interstitial H at the coincidence interface of B20 CoSi(001) with two sheets of graphene, a single solute atom per 0.77 nm², 4:15 in-plane cell ratio, misoriented by 15°, graphene strained 0.8%/-3% / RPBE+D4 (remark: not checked against measurements; an idealized interface, with no sites tried inside the graphene; the interface was relaxed in a higher electronic state) / segregation energy from an interstitial site in bulk CoSi (negative if bound) (most stable site): -0.85 eV
interstitial F at the coincidence interface of B20 CoSi(001) with O-terminated α-quartz SiO2(0001), solute at the most stable interstitial site, one per 1.54 nm², 8:7 coincidence cell, 0° rotation, SiO2 strained by 2.9% and 1.8% / r²SCAN (remark: not checked against measurements; an idealized interface, with no sites tried inside the SiO2; the partner has distorted; may not be fully relaxed; the host has moments that may be an artifact; the interface was relaxed in a higher electronic state) / segregation energy from an interstitial site in bulk CoSi (negative if bound): -6.18 eV
interstitial O at the coincidence interface of B20 CoSi(001) with Ru(0001), areal solute density 1/0.96 nm⁻², commensurate 5:15 surface cells, θ = 11.6°, ε(Ru) = 2.5%, -1.4% / RPBE (remark: not checked against measurements; an idealized interface, with no sites tried inside the Ru; the interface was relaxed in a higher electronic state) / segregation energy from an interstitial site in bulk CoSi (negative if bound) (most stable site): -1.80 eV
interstitial H at the coincidence interface of B20 CoSi(001) with Ti(0001), lowest-energy interstice, 1 solute/1.15 nm², 6:15 surface cells, 0° twist, 3.4% and -0.5% strain in Ti / r²SCAN (remark: not checked against measurements; an idealized interface, with no sites tried inside the Ti; the partner has distorted; the host has moments that may be an artifact; the interface was relaxed in a higher electronic state) / segregation energy from an interstitial site in bulk CoSi (negative if bound): -1.66 eV
H interstitial at the coincidence-site-lattice interface between B20 CoSi(001) and N-terminated TiN(111), solute at the most stable interstitial site, one per 1.15 nm², 6:15 coincidence cell, 0° rotation, TiN strained by 1.5% and -2.4% / r²SCAN (remark: not checked against measurements; an idealized interface, with no sites tried inside the TiN; may not be fully relaxed; the host has moments that may be an artifact; the interface was relaxed in a higher electronic state) / segregation energy from an interstitial site in bulk CoSi (negative if bound): -0.85 eV